DFT results

Q: What does r2SCAN give for Al3 Ta1 (I4/mmm, tetragonal) (D0₂₂, (001)[010] shear, other stress components relaxed)?
A: The Ta-Al bond length (most elongated bond of this type) under a shear strain of 0% is 2.861 Å, the Ta-Al bond length (most elongated bond of this type) under a shear strain of 1.4% is 2.883 Å, the Ta-Al bond length (most elongated bond of this type) under a shear strain of 3.5% is 2.918 Å, the Ta-Al bond length (most elongated bond of this type) under a shear strain of 7% is 2.983 Å, the Ta-Al bond length (most elongated bond of this type) under a shear strain of 10.5% is 3.055 Å and the Ta-Al bond length (most elongated bond of this type) under a shear strain of 14% is 3.136 Å.